Computed values

With r2SCAN+D3(BJ), we obtain for B substituting for Sb (3-fold site) in stibnite Sb2S3 [Pnma] (1 in 24) a lattice parameter a of 11.45 Å, a lattice constant b of 3.814 Å, a unit-cell edge length c of 11.21 Å, an average distance from the dopant site to its 3 nearest neighbors of 1.829 Å and a change in cell volume per atom of -0.464 %.
With HSE06 hybrid DFT, we obtain for the Ba5Sr4Mg (1 0 1) surface [P4/mmm, tetragonal] (t_film = 8.6 Å) an average DOS within approximately ±0.2 eV of the Fermi level of 1.178 states/eV per atom.
Calculations on a neutral Mn vacancy in GdV4Mn3O12 [Im-3] (40-atom cell) with DFT (PBEsol) yield an average outward displacement of the defect's nearest neighbors of 0.182 Å and a maximum change in position of a host atom of 0.182 Å.
Calculations on the Li_Ti defect in NiAs-type titanium monosulphide (1/18 substitution) with DFT (PBEsol) yield an average DOS within approximately ±0.4 eV of the Fermi level of 0.597 states/eV per atom.
With r2SCAN meta-GGA, we obtain for a (100) film of Ta3Mo (about 9 Å thick ({110} on the underlying cubic axes), with Cr for the outermost Mo) a vacuum work function of 4.7 eV.
Calculations on the (110) surface of Sr2MgSn [Fm-3m] (8.5 Å film) with HISS yield a calculated E_g of 0.0 eV.
Calculations on Nb2Mo2AlC3 [P6_3/mmc, hexagonal] with DFT-LDA yield an average DOS within approximately ±0.4 eV of the Fermi level of 0.464 states/eV per atom.
Calculations on the (11-20) surface of Al2B3P4As [R3m] (5.2 Å film) with HSE06 hybrid DFT (remark: doubtful: the cells may differ in a second way, such as a distortion that only some of them made, so their differences needn't come from the stated change) yield an E_vac − E_VBM of 5.4 eV.
With HSE06 hybrid DFT, we obtain for the Pd_Ni (q = 0) defect in ScPd2Ni [P4/mmm, tetragonal] (32 atoms/cell) (remark: doubtful: the cells may be in different spin or electronic states, so their differences needn't come from the stated change) an average DOS within approximately ±0.4 eV of the Fermi level of 0.312 states/eV per atom, a degree of spin polarisation around E_F of -51.94 %, a total magnetic moment per cell of 4 μ_B and a maximum site-projected spin moment of 0.944 μ_B.
With DFT-LDA, we obtain for the ScCoH3 (1 0 0) surface [Cmcm, orthorhombic] (t_film = 5.2 Å) (remark: doubtful) a vacuum work function of 3.4 eV.
With SevenNet-0 (machine-learned potential), we obtain for Sn2NiF6 [P-3, trigonal] (remark: doubtful: it relaxed to a cell whose proportions differ from the given one's by over 8%; without LO-TO splitting) a top zone-centre optical mode of 348 1/cm.
With r2SCAN+rVV10, we obtain for Sn2BiSb3Te8 [R3m, rhombohedral] a lattice parameter a of 4.353 Å and a unit-cell edge length c of 84.28 Å.
Calculations on K2PtTe2 [Immm] with MS-PBEl yield a m_h* (harmonic average over directions) of 1.466 m_0.
Calculations on the ScPd2Ga (11-20) surface [P6_3/mmc, hexagonal] (t_film = 10.6 Å) with HSE06 hybrid DFT yield a vacuum work function of 4.2 eV.
With HSE12, we obtain for the In_Si defect in Sc3SiC [Pm-3m, cubic] (dopant: In, 25%) an average DOS within approximately ±0.4 eV of the Fermi level of 0.276 states/eV per atom.
Calculations on Ta substituting for Ti in a sheet of TiPtSe4 (1 in 6) with DFT (PBEsol) yield a vacuum work function of 4.6 eV.
Calculations on MoCu [P4/mmm, tetragonal] with r2SCAN+rVV10 yield an average DOS within approximately ±0.4 eV of the Fermi level of 0.649 states/eV per atom.
Calculations on the Sr_Sc defect in yttrium orthoscandate (YScO3) [Pnma, orthorhombic] (1/8 substitution) with DFT (PBEsol) yield a total magnetic moment per cell of 1 μ_B and a maximum site-projected spin moment of 0.216 μ_B.
Calculations on Se substituting for O (3-fold site) in MgNi4O8 [R-3m] (1 in 16) with vdW-DF2 (remark: not the ground state) yield a total magnetic moment per cell of 3.96 μ_B and a maximum site-projected spin moment of 1.564 μ_B.
Calculations on the V_Mg (q = 0) defect (site 1 of 2) in Mg2Zn4SSe5 [P3m1, trigonal] (relative to the pure elements, supercell of 48 atoms) with DFT (PBEsol) yield a defect formation enthalpy ΔH_f of 4.5 eV.
Calculations on the (10-10) surface of LiTbSe2 [R-3m] (4.7 Å film) with DFT (PBEsol) yield a vacuum work function of 4.9 eV.
Calculations on Rh2Pt [I4/mmm] with HSE06 hybrid DFT (remark: doubtful: it includes the strain energy of another functional's geometry) yield a ΔH_f of 0.0 eV per atom.
Calculations on the CaAuIn (1 0 0) surface [Pnma, orthorhombic] (t_film = 10.9 Å) with HSE12 yield an average DOS within approximately ±0.2 eV of the Fermi level of 0.418 states/eV per atom.
With DFT-LDA, we obtain for Hf2TiPtS8 [P2/m, monoclinic] a calculated E_g of 0.4 eV.
Calculations on the AuRhO2 (10-10) surface [P6_3/mmc, hexagonal] (t_film = 8.0 Å) with r2SCAN+D3(BJ) yield an E_vac − E_CBM of 4.8 eV.
Calculations on the LaZn2As2 (11-20) surface [P-3m1, trigonal] (t_film = 8.5 Å) with r2SCAN meta-GGA yield an average DOS within approximately ±0.2 eV of the Fermi level of 0.531 states/eV per atom.
With PBE0-1/3+SOC, we obtain for the Al_B defect in GaBNP [Pmc2_1, orthorhombic] (1/8 substitution) a calculated maximum gap around the Fermi energy of 2.700 eV and a calculated HOMO-LUMO gap of 2.700 eV.
With DFT (PBEsol), we obtain for the NiPtO3 (11-20) surface [R-3, rhombohedral] (t_film = 10.3 Å) (remark: not the ground state) a net spin moment of 0.3 μ_B/atom.
Calculations on a neutral Ge vacancy in Hf2SnGeO8 [Pmmm] (48-atom cell) with HSE06 hybrid DFT yield an average outward displacement of the defect's nearest neighbors of 0.303 Å and a maximum change in position of a host atom of 0.402 Å.
With PET-OMat-S (machine-learned potential), we obtain for Na4MgZnCl4Br4 [Immm] a v_t (polycrystal) of 1.899 km s⁻¹ and a Debye temperature Θ_D from the average sound velocity of 210.2 K.
With rVV10, we obtain for the LaSc2Rh9 (1 0 0) surface [C2/m, monoclinic] (t_film = 12.6 Å) an average DOS within approximately ±0.2 eV of the Fermi level of 1.024 states/eV per atom.
Calculations on a slab model of the (110) surface of La3CuO6 (thickness ≈ 10 Å, indices referred to the ordered cell) with r2SCAN meta-GGA yield an E_vac − E_VBM of 5.4 eV.